Computed values

crystal; space group; theory; result
Y2Zr4Zn3N3; No. 15; r2SCAN meta-GGA; "nearest neighbours (Zr–N) 2.22 Å; nearest neighbours (Y–N) 2.48 Å; nearest neighbours (Zn–Zn) 2.86 Å"
La3HfPd12; No. 123; r2SCAN meta-GGA; "electrons per atom (filled shells, Pd 4d) 9.3; band centre from the Fermi level (filled shells, Pd 4d) -2.91 eV"
K3AgMn2Br9; No. 164; r²SCAN+U+rVV10; "resistivity times mean free path along worst axis 96.1 ×10⁻¹⁶ Ω m²; spin polarisation of current 100 %"
Mg2PdAu4; I4/mmm; r2SCAN meta-GGA; states at Fermi level with spin-orbit coupling 0.27 per eV per atom
MnPd8Au2; C2/m; r2SCAN meta-GGA; states at the Fermi level 0.79 per eV per atom
Mg2Pd3Ga; No. 65; r2SCAN meta-GGA; "absorption of a small sphere in water (400 to 700 nm) 36 μm²/μm³; absorption of a small sphere in water (700 to 1350 nm) 2.5 μm²/μm³"
CeYH2I4; P-6m2; r²SCAN+rVV10; "effective density of valence states at 300 K 6.9e+20 per cm³; distance to the next valence band of its spin 0.00 eV; distance to the valence top of the other spin 1.35 eV"
Y4Pd3Pt; Pm; r2SCAN meta-GGA; "reflectance (450 nm) 45 %; reflectance (550 nm) 47 %; reflectance (633 nm) 51 %; reflectance (650 nm) 51 %"
LaNiSb2; No. 139; r2SCAN meta-GGA; "interband ε2 (0.5 eV) 60; interband ε2 (0.75 eV) 41; interband ε2 (1 eV) 25; interband ε2 (1.25 eV) 17; interband ε2 (1.5 eV) 15; interband ε2 (2 eV) 12"
Cu5Au2Si; No. 139; r2SCAN meta-GGA; formation energy -0.03 eV per atom
TlLa3S6; No. 36; r²SCAN+rVV10; "energy above hull 61 meV/atom; cohesive energy 5.30 eV/atom; density 5.02 g/cm³; formation energy with spin-orbit coupling -1.946 eV/atom"
YMgAg2; No. 225; r2SCAN meta-GGA; "interband ε2 (0.5 eV) 77; interband ε2 (0.75 eV) 37; interband ε2 (1 eV) 18; interband ε2 (1.25 eV) 11; interband ε2 (1.5 eV) 9.2; interband ε2 (2 eV) 4.7"